orthorhombic Al$_{4}$CuNiIr$_{2}$ (Cmmm, orthorhombic) by DFT (PBE) → average DOS within approximately ±0.2 eV of the Fermi level 0.319 states/eV per atom